First-principles data

| compound | case | method | remark | overall free-energy barrier ΔG‡ (25 °C, largest climb from the reactants or any earlier minimum) [kJ mol⁻¹] | lg(k/s⁻¹) per bond from Eyring theory at 25 °C and c(etchant) = 1 mol/L |
|---|---|---|---|---|---|
| aqueous cleavage of the Si-O bond of Si-OH at a corner of the cube Si8O12, whose other corners bear H (a cluster model of SiO2) by OH⁻ | 3 added explicit waters, c(etchant) = 1 mol/L, along the associative path | ωB97M-V/C-PCM//B3LYP-D4 | this method missed its lab check | 64.0 | 1.6 |